DFT results

We ran PBEsol on HSE06 geometries on an O vacancy (charge 0; 1.1 Å into the amorphous Al2O3 from the interface at the Ga face (0001) of GaN; nearest its centre are Al at 1.7 Å, Ga at 1.8 Å and Al at 2.2 Å) in a stack of Al2O3-on-GaN heterostructure with (0001) substrate orientation (remark: atoms' shifts narrowly missed their lab check; one small model of the interface; the glass has partly ordered) and found that its initial-state N 1s binding-energy shift caused by the defect (one atom 3.1 Å from the defect's centre) is -0.10 eV, its initial-state O 1s binding-energy shift caused by the defect (mean over 2 atoms 3.1 Å from the defect's centre, the lower in value of 2 sorts there) is -0.04 eV, its initial-state O 1s binding-energy shift caused by the defect (one atom 3.1 Å from the defect's centre, the higher in value of 2 sorts there) is 0.06 eV, its initial-state N 1s binding-energy shift caused by the defect (one atom 3.2 Å from the defect's centre) is -0.22 eV, its initial-state O 1s binding-energy shift caused by the defect (one atom 3.2 Å from the defect's centre) is 0.00 eV and its initial-state N 1s binding-energy shift caused by the defect (one atom 3.4 Å from the defect's centre) is -0.10 eV.